Within r²SCAN, calcium strontium silicide (CaSrSi) (space group F-43m, no. 216) is found to have a hole mass (harmonic mean over directions) of 0.640 m_e. NaK₃H₂O₂Cl₂ (space group Pm, no. 6) was studied in r2SCAN+D3(BJ) (remark: doubtful), where its hole mass (harmonic mean over directions) equals 3.543 m_e. AlGa₂NP₂ (space group I-4m2, no. 119) was studied in PBEsol+D3(BJ), where its hole mass (harmonic mean over directions) equals 0.261 m_e. TaK₃S₂Se₂ (space group Fmm2, no. 42) was studied in r2SCAN+D3(BJ), where its hole mass (harmonic mean over directions) equals 1.131 m_e.